DFT results

Formula	Symmetry	System	experiment	Theory	Remark	Result
K2H6PbO6	R-3, rhombohedral	phosphorus on the oxygen site, 1 in 24	-	GGA-PBEsol	doubtful: two programs disagree under PBEsol	largest atomic spin magnetic moment 0.146 Bohr magnetons
Hf3NbAl2	P-3m1	(10-10) surface, 8.3 Å film	-	HSE	-	calculated E_g 0.00 eV
hexagonal BaTiO3	P63/mmc, hexagonal	-	BaTiO3 (P4mm): formation enthalpy = -3.4405 eV/atom (298 K)	r²SCAN+D3(BJ)-ATM	-	heat of formation -3.45 eV/atom
Ti3Ru3Ni2Al2 (0 1 0) surface	Amm2, orthorhombic	4.1 Å film	-	HSE	-	calculated E_g 0.00 eV
La4Sn2O	I4/mmm	(100) surface, 7.2 Å film	-	GGA-PBEsol	-	density of states within about 0.2 eV of the Fermi energy 1.297 states/eV per atom
ordered K0.5Rb0.5LiTe	P4mm, tetragonal	-	-	optB88-vdW	-	conduction-band effective mass 0.22 m_0
Y2Sb	I4/mmm, tetragonal	germanium on the antimony site, 1 in 10	-	GGA-PBEsol	-	substitutional energy 0.57 eV
Sc3Ni8In	R3m, rhombohedral	-	-	r²SCAN	-	density of states within about 0.4 eV of the Fermi energy 0.795 states/eV per atom